First-principles data

amorphous InGaZnO4, O atom (of a hydroxyl; neighbours Zn at 1.94 Å (which has 4 O), In at 2.09 Å (5 O); H at 0.972 Å; 0.97 Å from the defect) at interstitial H (charge +1; as a hydroxyl; nearest metals In at 2.6 Å, Ga at 2.7 Å, Zn at 2.7 Å, Zn at 2.8 Å and Ga at 3.0 Å)
functional: r2SCAN with half a core hole
remark: such values missed their lab check; a learned potential made the glass
change in oxygen K-edge X-ray absorption onset energy from that of the same atom without the defect: 1.62 eV
ΔE<sub>centroid</sub> (O K-edge XAS, relative to the same atom without the defect): 1.22 eV